* O2/(2×2)-O/Ir(111) with a quarter monolayer of fcc-site O, associative (non-dissociative) adsorption at 0.98 nm⁻²: vdW-DF2 shortest adsorbate–surface O–Ir distance 2.03 Å